1. zinc-blende GaAs (space group F-43m), interstitial O, charge -2, atom: As with 4 Ga at 2.42 to 2.45 Å and 1 O at 2.97 Å, 3.0 Å from the defect: PBEsol ΔSCF on r²SCAN geometries (remark: such values missed their lab check; one k-point can split like atoms by about 0.3 eV) core-level As 3d binding-energy shift (relative to the perfect crystal) -0.64 eV